compound	symmetry	functional	result
ZnY₂Ca	P4/mmm	DFT-r2SCAN	Re(ε) at 633 nm -7.1; Im(ε) at 633 nm 17
Ta₃In₂Cl₉	C2/m	r²SCAN+rVV10	density-of-states mass of conduction electrons 4.6 m0; 300 K effective density of conduction-band states N_C 2.5e+20 cm⁻³; energy separation between the two lowest conduction bands 0.01 eV; m_h 1.7 m0; m*_DOS,h 1.5 m0; effective density of states in the valence band at room temperature 4.8e+19 cm⁻³
Y2Rh2CuSi3	Amm2	DFT-r2SCAN	hyperbolic bandwidth 0.00 eV; mean ε2 over 800–2500 nm (interband only, no Drude term) 28
Ni₂SrAs₂	P4/nmm	DFT-r2SCAN	L* 72; color coordinate a* 1; CIE 1976 b* coordinate 23; chroma in the CIE L*a*b* colour space 23